Simulation summary

Ge5 Ta2 Ti4 in Ibam, orthorhombic by DFT (r2SCAN) → compression modulus 156 GPa
O9 V4 in Pnma, orthorhombic by r2SCAN+U → compression modulus 116 GPa
Ba2 Ni1 O6 U1 in Fm-3m, cubic by DFT (r2SCAN) → compression modulus 126 GPa
cubic potassium hexachlorostannate(IV) by r2SCAN+rVV10 → compression modulus 20 GPa [experiment: bulk modulus = 14.3 GPa]